Simulation summary

With PBEsol on HSE06 geometries, we obtain for the N-Sc pair (N_i–Sc_Al) in wurtzite AlN (No. 186) (charge +1, spin 1, about Cs symmetry, nucleus: N with 1 N at 1.26 Å, 2 Al at 1.91 Å and 1 Sc at 2.44 Å, part of the defect, 1.26 Å from the atom with the most spin) an isotropic ¹⁴N hfcc of 4.10 MHz, an axial part b of the ¹⁴N hyperfine interaction (A∥ = a_iso + 2b) of -8.74 MHz, a ¹⁴N quadrupole coupling constant e²qQ/h of -1.14 MHz and a site spin magnetisation (Voronoi-cell integration) of 0.645 electrons. With PBEsol + defect scattering theory, we obtain for interstitial O next to a vacancy of Cu in Cu3Al (Pmmn) (vacancy on the 2b Cu site, with the a axis shorter than b) (remark: not checked against measurements) a Δρ0,avg/c in the dilute limit of 12.4 μΩ cm per at.%. With RPBE//r2SCAN+rVV10, we obtain for the removal of one surface atom as SiF3(g) on initially bare 4H-SiC(11-20), after adsorbing 11.2 F per nm² (1.07 nm² cell) (remark: not checked against measurements; a rebuilt layer, which a real surface needn't reach; an upper bound) a removal energy of the most easily removed site found, with surface species providing any ligands of 2.86 eV. Calculations on gaseous BH3(NMe3) (name: trihydrido(trimethylamine)boron) with binary-encounter-Bethe (BEB) theory on G0W0 levels//ωB97X-D3(BJ) (remark: not checked against measurements) yield an E(σ_max) for electron-impact ionization of 72 eV. With r²SCAN, we obtain for an O atom (bonded to 3 In at 2.00 to 2.22 Å) in a-InGaO (In:Ga = 3:1) (defect-free, quenched sample 5) (remark: such values missed their lab check; a learned potential made the glass) a nuclear quadrupole coupling constant C_Q of ¹⁷O of 5.03 MHz and a quadrupolar asymmetry of 0.38. Calculations on an Ca atom inserted into amorphous SiOCN containing 11% H (charge +2, Fermi level at mid-gap, mean over cells' lowest sites) with PBEsol on r2SCAN geometries (remark: not checked against measurements; the glass is a bond-switching model) yield a solution energy relative to bulk Ca of -1.24 eV and a solution energy referenced to the isolated Ca atom of -3.34 eV. With binary-encounter-Bethe (BEB) theory on G0W0 levels//ωB97X-D3(BJ), we obtain for gaseous BMe(NH2)2 (name: diamino(methyl)borane) (remark: not checked against measurements) a Maxwellian electron-impact ionization rate coefficient at Te = 2 eV of 2.6e-16 m³/s, a Maxwellian electron-impact ionization rate coefficient at Te = 3 eV of 2.1e-15 m³/s, a Maxwellian electron-impact ionization rate coefficient at Te = 5 eV of 1.4e-14 m³/s and a Maxwellian electron-impact ionization rate coefficient at Te = 10 eV of 7.3e-14 m³/s. Calculations on H2O adsorbed on Ru(10-15) precovered with 1.2 dmbd per nm² (1.69 nm² cell, dmbd: 2,3-dimethylbutadiene) with rev-vdW-DF2 (remark: this method missed its lab check on clean surfaces; the clean surface's cell may differ in width) yield a ΔE_ads relative to the clean surface (positive = weaker adsorption) of 0.02 eV. Calculations on a C atom (bonded to 3 H and C; one of 6 alike) of intact adsorbed SiH2(NHtBu)2 on pristine C54 TiSi2(001) (coverage 0.64 per nm²) with r2SCAN on r2SCAN+rVV10 geometries (remark: the thin slab distorts; the surface is metastable, as it has a lower form; at best metastable, as a reacted form is lower) yield a ground-state partial charge on C from Bader analysis of 0.02 e and an initial-state ΔBE(C 1s) range across like atoms (max − min) of 0.74 eV. With DD-PBE0 on HSE06 geometries, we obtain for Al on Si's site next to Sn on Si's site in α-quartz SiO2 (P3221) (charge 0, spin 1/2, about C1 symmetry, nucleus: Al with 4 O at 1.69 to 1.82 Å, part of the defect, 1.82 Å from the atom with the most spin) (remark: HSE06, which gave the structure, may spread the hole too far; the isotropic part lacks core polarization) a ²⁷Al isotropic hyperfine coupling constant of -24.7 MHz and a ²⁷Al anisotropic hyperfine constant b (A∥ = a + 2b) of 1.16 MHz. With rev-vdW-DF2, we obtain for NH3 adsorbed on Al/Cu-terminated θ-CuAl2(101) a minimum bond length from adsorbed-species nitrogen to surface aluminum of 2.07 angstrom and a longest nitrogen-hydrogen bond length in the adsorbate of 1.04 angstrom. Calculations on Al(CH3CH(CH2)CH3)I2_ads → AlI2_ads + CH3CH(CH2)CH3_ads on Al-terminated D023-ZrAl3(110) with harmonic transition-state theory on RPBE//rev-vdW-DF2 (remark: no saddle, as the path falls straight to the products; a reactant or product has no intact minimum) yield a log10 of the site-normalized backward rate constant in s⁻¹ at unit coverages, 300 °C of 9.1. With optB86b-vdW on r2SCAN geometries, we obtain for Pd diffusing interstitially in TaN (No. 189) (remark: not checked against measurements; may not be converged with the cell's size) a dissolution energy of Pd at the rate-limiting saddle point (reference: bulk palladium) of 10.49 eV. With r2SCAN+rVV10, we obtain for MoO2Cl2 on the fluorinated (111) surface of bixbyite Y2O3 carrying 9.3 F atoms per nm² (coverage 0.52 per nm², intact) (remark: one of several forms of this termination) a net Bader charge of the adsorbate of -0.37 e and a vacuum-level change caused by the adsorbate of 0.69 eV. With r²SCAN, we obtain for a suspended 1.49 nm diameter [110]-oriented nanowire of AuAl2 (No. 225) (41 atoms per repeat, as Al27Au14, 300 K, current along the wire) (remark: not checked against measurements; partly reconstructed from the ideal cut) a ballistic-limit conductance (chemical potential shift Δμ = -0.2 eV) of 11.0 G₀, a ballistic-limit conductance (chemical potential shift Δμ = -0.1 eV) of 10.6 G₀, a ballistic-limit conductance (chemical potential shift Δμ = +0.1 eV) of 11.8 G₀ and a ballistic-limit conductance (chemical potential shift Δμ = +0.2 eV) of 12.7 G₀. Calculations on an As atom (bonded to 1 Al at 2.50 Å, 1 Ga at 2.53 Å, 1 As at 2.54 Å and 1 In at 2.73 Å; 0.0 Å from the defect's centre; 1.1 Å into the In0.5Ga0.5As from the interface) at an As dangling bond (backed by one Al, one Ga and one In) (charge +1; 1.1 Å into the In0.5Ga0.5As from the interface) in a stack of Al2O3 on As-terminated In0.5Ga0.5As(001) with HSE06 (remark: one small model of the interface; the alloy is an ordered stand-in) yield a q_As (IAO, ground state) of -0.10 e.